With DFT-PBEsol, we obtain for Ir1 Li2 Pd1 (space group P-6m2) a ρph(77 K) from Ziman's resistivity formula of 1.28 μΩ·cm, a phonon-limited TCR at 300 K of 0.357 % per K, an electron momentum relaxation time at 300 K (Drude model) of 15.3 fs, a PBEsol plasma energy of 6.61 eV and a resistivity of a square wire of width 8 nm at 300 K of 9.6 μΩ·cm.